Computed values

Crystal	Case	Method	Remark	Stable charge state q for E$_{F}$ anywhere in the Si$_{0.25}$Ge$_{0.75}$ band gap [e]
Ge dangling bond (backed by two Si and one Ge) with added H near the interface of SiO2 on relaxed Si0.25Ge0.75(001)	in the Si$_{0.25}$Ge$_{0.75}$, 1.4 Å away from interface 1	HSE06 hybrid DFT	one site in one model; shallow levels aren't counted; a lower structure may be missing	0.00